Simulation summary

crystal & symmetry & case & functional & remark & result \\
\hline
MoMn5 & C2/m & - & PET-OMat-S (machine-learned potential) & - & volume 12.1 Å³ per atom \\
TaIr$_3$Al$_2$ & P4/mmm, no. 123 & - & optPBE-vdW & - & volume 14.6 Å³ per atom \\
Al$_2$B$_4$N$_3$P$_3$ & C222, no. 21 & - & PET-OMat-S (machine-learned potential) & - & bulk modulus 176 GPa \\
Ca$_2$MgCdO$_4$ & Cmmm, no. 65 & - & SG4 & - & volume 12.4 Å³ per atom \\
Co$_2$CdGe$_2$ & C2/m, no. 12 & - & HISS & - & density of states within about 0.4 eV of the Fermi level 0.424 states/eV per atom \\
BaScF$_5$ & P4/mmm, no. 123 & - & PBEsol & doubtful: two programs disagree under PBEsol & static dielectric constant 24.5 \\
HfZrN & P3m1, no. 156 & - & WC & - & theoretical band gap 0.00 eV \\
RbLi2InBr5Cl & P1 & at 1 GPa & r2SCAN & - & theoretical band gap 3.60 eV \\
CaIn$_2$TiO$_6$ & R3, no. 146 & under an applied pressure of 9 GPa & r2SCAN & - & theoretical band gap 3.63 eV \\
CdSnSSe & P-6m2 & on the lattice of CdPbSSe & r2SCAN & without LO-TO splitting & highest zone-center phonon frequency 219 cm⁻¹ \\
Ti4LiAg & P4/mmm & - & PBEsol & - & density 4.891 g/cm³; mean distance to the nearest neighbour 2.764 Å; lattice constant a 2.808 Å; lattice constant c 13.19 Å; mean distance from the Li site to its 12 nearest neighbours 3.094 Å \\
Ti$_2$Ir$_3$RhSn$_2$ & C222, no. 21 & - & PBEsol & - & longitudinal speed of sound in a polycrystal 5.113 km/s; transverse speed of sound in a polycrystal 2.621 km/s; elastic Debye temperature 351.0 K \\